First-principles data

Within r2SCAN on r2SCAN+rVV10 geometries, a surface O atom (bonded to 2 H and Ge; donating an H bond to Br, donating an H bond to O; level with the adsorbate-free surface's top heavy atom) beside reacted HBr (split into Br (with no bond to the surface) and H (on O)) on Ge(100)-(2×1) with every dimer capped by one OH and one H, the OH groups aligned on one side of the row (θ = 0.78 nm⁻²) (remark: other products may be lower) is found to have a Bader charge of O (ground state) of -1.34 e and a Bader charge of O (with the core hole, counting its charge) of -0.86 e.
The reaction O-H* + SiH(NMe2)3 → O-SiH(NMe2)2* + HNMe2 (first ligand exchange) on hydroxylated wurtzite ZnO(10-10) with 3.0 terminal OH, 3.0 bridging OH and 3.0 H2O per nm² (lateral cell area of 1.34 nm²) was studied in r2SCAN+rVV10, where its length of the new Si-O bond in the product equals 1.67 Å.